Q: What does DFT-LDA give for Sr2RuGa6 in #147?
A: The DOS near EF (about ±0.4 eV) is 0.460 states/eV per atom.

Task: estimate the SOGGA result for half-Heusler ErAuSn in F-43m.
Answer: DOS near EF (about ±0.4 eV) 1.885 states/eV per atom, spin polarization ratio near the Fermi energy -82.45 % and largest single-site spin moment (m_max) 2.585 Bohr magnetons